Calculations on a surface Mg atom (bonded to 5 O, and to S of the adsorbate; 0.1 Å above the adsorbate-free surface's top heavy atom) beside reacted H2S (split into SH (on Mg) and H (on O)) on bare MgO (100) substrate (θ = 0.71 nm⁻²) with r²SCAN on r²SCAN+rVV10 geometries (remark: other products may be lower) yield a Bader charge on Mg in the ground state of 1.67 e and a Q_Bader of Mg (final state, incl. core-hole charge) of 2.22 e.